Simulation summary

We ran r2SCAN meta-GGA on BaAgIn3 (space group I4mm, tetragonal) and found that its electrons per atom (filled shells, Ba 5p) is 6.0, its band centre from the Fermi level (filled shells, Ba 5p) is -13.84 eV, its electrons per atom (filled shells, Ag 4d) is 9.8, its band centre from the Fermi level (filled shells, Ag 4d) is -5.05 eV, its electrons per atom (filled shells, In 5s) is 1.3 and its band centre from the Fermi level (filled shells, In 5s) is -5.28 eV.
We ran r2SCAN meta-GGA on Lu3Os4Si13 (space group Pm-3n, cubic) and found that its nearest neighbours (Os–Si) is 2.40 Å, its nearest neighbours (Si–Si) is 2.40 Å and its nearest neighbours (Lu–Os) is 3.08 Å.